GeSSe (P3m1, no. 156)
functional: PET-OMAD-S+D3(BJ) (machine-learned potential)
remark: without LO-TO splitting
highest phonon wavenumber at q = 0 (without LO–TO splitting): 356 1/cm

ReMoS4 (P-6m2)
functional: PET-OMAD-S (machine-learned potential)
remark: doubtful: it includes the strain energy of another functional's geometry
formation energy from the elements: -0.67 eV atom⁻¹

1T-WS₂
functional: HSE06
computed energy gap: 0.00 eV
experiment: WS2 (P63/mmc): band gap 1.35 eV (indirect)

SnReTe₄ (P3m1, no. 156)
functional: rev-vdW-DF2
volume per atom: 28.3 Å^3/atom